Crystal; Case; Functional; Remark; DOS within ~0.2 eV of E_F [states/eV per atom]
GaBi; thin (110)-oriented layer, about 13 Å thick, with As for the outermost Bi; PBE; doubtful; 0.065